With DFT (PBE), we obtain for Au2Lu7Te2 in Imm2, orthorhombic a magnetization M of 0.00 μB/atom.
With DFT (PBE), we obtain for BaCs2Br4 in I-42d, tetragonal a magnetization M of 0.00 μB/atom.
With r2SCAN meta-GGA, we obtain for CsRbF2 in Fd-3m a magnetization M of 0.00 μB/atom.
With r2SCAN+rVV10, we obtain for Tl5In3Se8 in P-42m a magnetization M of 0.00 μB/atom.
With DFT (PBE), we obtain for MoP2 in C2/m a magnetization M of 0.00 μB/atom.
With r2SCAN meta-GGA, we obtain for Be3Pd in P63/mmc, hexagonal a magnetization M of 0.00 μB/atom.
With r2SCAN+D4, we obtain for AsClF8 in C2/c, monoclinic a magnetization M of 0.00 μB/atom.
Calculations on RbZn4P3 in R-3m with LAK yield a magnetization M of 0.00 μB/atom.